Simulation summary

AuKF$_4$ (space group I4/mcm), face: (0 0 1) by r²SCAN, with faces that PET-OMat relaxed and DFT didn't => E$_{form}$ (5 nm NP, MLFF-only slab relaxation) -1.939 eV per atom
EuZn₂As₂ (space group P3̄m1), face: (0 0 1) by r²SCAN+rVV10, with faces that PET-OMat relaxed and DFT didn't => E$_{form}$ (5 nm NP, MLFF-only slab relaxation) -0.754 eV per atom
Zn$_2$Sr$_2$O$_2$SeS (space group P3m1) by r²SCAN, with faces that PET-OMat relaxed and DFT didn't => E$_{form}$ (5 nm NP, MLFF-only slab relaxation) -1.929 eV per atom
defect chalcopyrite Al$_2$CdS$_4$ by r²SCAN, with faces that PET-OMat relaxed and DFT didn't => E$_{form}$ (5 nm NP, MLFF-only slab relaxation) -1.066 eV per atom
dolomite-type BaTiB$_2$O$_6$, face: (0 0 1) by r²SCAN, with faces that PET-OMat relaxed and DFT didn't => E$_{form}$ (5 nm NP, MLFF-only slab relaxation) -3.001 eV per atom
IrLiTe$_2$ (space group P$\bar{3}$m1), face: (0 0 1) by r²SCAN, with faces that PET-OMat relaxed and DFT didn't => E$_{form}$ (5 nm NP, MLFF-only slab relaxation) -0.510 eV per atom
Y$_2$B$_2$Cl (space group P$\bar{6}$m2), face: (0 0 1) by PBE, with faces that PET-OMat relaxed and DFT didn't => E$_{form}$ (5 nm NP, MLFF-only slab relaxation) -0.923 eV per atom
CeBaN$_2$ (space group P4/nmm) by BEEF-vdW, with faces that PET-OMat relaxed and DFT didn't => E$_{form}$ (5 nm NP, MLFF-only slab relaxation) -0.933 eV per atom